Cd1 Mg4 O6 Zn1 (C2/m, no. 12) by SevenNet-0+D3(BJ) (machine-learned potential) => bulk elastic modulus 151 GPa
Mg1 Ru2 V1 (P4/mmm, no. 123) by PET-OMat-S (machine-learned potential) => bulk elastic modulus 156 GPa
Li2Al2SeTe3 (C2) by PET-MAD-S 1.6 (machine-learned potential) => bulk elastic modulus 31 GPa
Ga4 In2 P3 Sb3 (P3m1, no. 156) by PBEsol => bulk elastic modulus 59 GPa
Mn3PtC (P-4m2) by PBEsol => bulk elastic modulus 184 GPa
Cu1 Ni1 Si2 Ta1 (I-4m2, no. 119) by HSE06 => bulk elastic modulus 201 GPa
In1 Ru3 Sc2 (Cmmm, no. 65) by PET-MAD-S 1.6 (machine-learned potential) => bulk elastic modulus 148 GPa
Ga3 Mg1 Sr1 (I-4m2, no. 119) by SevenNet-0 (machine-learned potential) => bulk elastic modulus 39 GPa
Al1 Zn3 (Cmmm, no. 65) by PBEsol => bulk elastic modulus 86 GPa
In3GaTe10 (Cm) by PET-MAD-S 1.6+D3(BJ) (machine-learned potential) => bulk elastic modulus 19 GPa
Al2 Ca1 Pt1 Zn1 (I4mm, no. 107) by HSE06 => bulk elastic modulus 75 GPa
Mo7 Ta1 (Cmmm, no. 65) by PET-OMAD-S (machine-learned potential) => bulk elastic modulus 250 GPa
Co1 Ge8 Ir2 Ni1 (I4/mmm, no. 139) by PET-OMat-S (machine-learned potential) => bulk elastic modulus 129 GPa
Cu1 Rh1 Ti1 (C2/c, no. 15) by PBEsol => bulk elastic modulus 194 GPa
Ga2 S1 Se1 Te1 (Cc, no. 9) by PBEsol => bulk elastic modulus 32 GPa
Bi3 Ga4 In1 P2 (I-4m2, no. 119) by MACE-MPA-0 (machine-learned potential) => bulk elastic modulus 51 GPa
Ta6MoRh (Cmmm) by PET-MAD-S 1.6 (machine-learned potential) => bulk elastic modulus 167 GPa
Cu1 Hf1 Nb1 Ta1 (F-43m, no. 216) by SevenNet-l3i5 (machine-learned potential) => bulk elastic modulus 134 GPa
magnesium hexafluorotitanate (MgTiF6) (Fm-3m, no. 225) by PBEsol => bulk elastic modulus 81 GPa
Ag1 Ga1 I4 (I-4, no. 82) by MACE-MPA-0 (machine-learned potential) => bulk elastic modulus 6 GPa
Ir1 Mg1 Ni1 Zr1 (F-43m, no. 216) by PBEsol => bulk elastic modulus 161 GPa
Ru3Zn2Si (Cmmm) by SevenNet-l3i5 (machine-learned potential) => bulk elastic modulus 196 GPa
Al1 Ba6 Ga1 O10 (I-42m, no. 121) by MACE-MPA-0 (machine-learned potential) => bulk elastic modulus 65 GPa
CaPd2Sn (R-3m) by PET-OMat-S (machine-learned potential) => bulk elastic modulus 56 GPa